Compound  System  Functional  Remark  Result
B-substituted wurtzite Al₀.₆₇Sc₀.₃₃N (16.7% cation-site substitution)  (0001) film at -3% biaxial strain, one quasi-random Al24Sc16B8N48 cell, lowest unconstrained path found for polarization reversal in 48 formula units  r²SCAN+rVV10  -  volume per cation at the transition state 21.64 Å³; c/a ratio at the saddle point 1.643; calculated band gap (at the transition state) 2.5 eV
polar orthorhombic (Pca21) HfO₂ with Sr on 3.12% of the cation sites and compensating vacancies on 1.56% of the O sites  clamped to the polar phase's (111) plane at +3% biaxial strain, in its own lowest orientation, one quasi-random Hf31SrO63 cell  r²SCAN+rVV10  -  cell volume normalised by the number of cation sites 34.50 Å³; average in-plane stress (positive = tensile, negative = compressive) 8.7 GPa
Sc-substituted wurtzite GaN (8.33% cation-site substitution)  (0001) film at +2% biaxial strain, one quasi-random Ga44Sc4N48 cell  r²SCAN+rVV10  -  cell volume normalised by the number of cation sites 23.72 Å³; c-to-a ratio 1.567; average internal parameter u 0.3841; average in-plane stress (positive = tensile, negative = compressive) 7.6 GPa
monoclinic (P21/c) HfO2 with Ca on 3.12% of the cation sites and compensating vacancies on 1.56% of the O sites  clamped to the polar phase's (111) plane at 0% biaxial strain, in its own lowest orientation, one quasi-random Hf31CaO63 cell  r²SCAN+rVV10  the monoclinic phase is strongly distorted  cell volume normalised by the number of cation sites 34.99 Å³; average in-plane stress (positive = tensile, negative = compressive) 2.4 GPa
In-substituted wurtzite GaN (33.3% cation-site substitution)  (0001) film at +2% biaxial strain, one quasi-random Ga32In16N48 cell  r²SCAN+rVV10  -  cell volume normalised by the number of cation sites 25.85 Å³; c-to-a ratio 1.572; average internal parameter u 0.3835; average in-plane stress (positive = tensile, negative = compressive) 6.9 GPa
Mg and Zr co-doped wurtzite GaN (8.33% and 8.33% of cation sites, respectively)  stress-free, one quasi-random Ga40Mg4Zr4N48 cell, lowest unconstrained path found for polarization reversal in 48 formula units  r²SCAN+rVV10  -  volume per cation at the transition state 24.02 Å³; c/a ratio at the saddle point 1.622; calculated band gap (at the transition state) 2.0 eV
Al+Ta co-substituted HfO₂ with the tetragonal P42/nmc structure (cation-site fractions: 12.5% Al, 12.5% Ta)  stress-free, one quasi-random Hf24Al4Ta4O64 cell  r²SCAN+rVV10  the tetragonal cell is distorted, and is tetragonal only on average  cell volume normalised by the number of cation sites 32.77 Å³
Ca and Hf co-doped wurtzite GaN (16.7% and 16.7% of cation sites, respectively)  stress-free, one quasi-random Ga32Ca8Hf8N48 cell, lowest unconstrained path found for polarization reversal in 48 formula units  r²SCAN+rVV10  -  volume per cation at the transition state 26.32 Å³; c/a ratio at the saddle point 1.627; calculated band gap (at the transition state) 2.0 eV
wurtzite-type Al₀.₇₅Sc₀.₂₅N containing O at 6.25% of anion sites and charge-balancing cation vacancies at 2.08% of cation sites  stress-free, one quasi-random Al35Sc12N45O3 cell  r²SCAN+rVV10  -  cell volume normalised by the number of cation sites 22.46 Å³; c-to-a ratio 1.552; average internal parameter u 0.3931
Zn,O-codoped wurtzite GaN with 4.17% of the cation sites occupied by Zn and 4.17% of the anion sites by O  stress-free, one quasi-random Ga46Zn2N46O2 cell, lowest unconstrained path found for polarization reversal in 48 formula units  r²SCAN+rVV10  -  volume per cation at the transition state 23.24 Å³; c/a ratio at the saddle point 1.648; calculated band gap (at the transition state) 2.0 eV
layered hexagonal AlN doped with 33.3 cat% Ga, held flat  stress-free, one quasi-random Al32Ga16N48 cell  r²SCAN+rVV10  -  cell volume normalised by the number of cation sites 20.28 Å³; c-to-a ratio 1.310
Ca and Zr co-doped wurtzite AlN (16.7% and 16.7% of cation sites, respectively)  (0001) film at -3% biaxial strain, one quasi-random Al32Ca8Zr8N48 cell  r²SCAN+rVV10  -  cell volume normalised by the number of cation sites 23.60 Å³; c-to-a ratio 1.654; average internal parameter u 0.3768; average in-plane stress (positive = tensile, negative = compressive) -8.8 GPa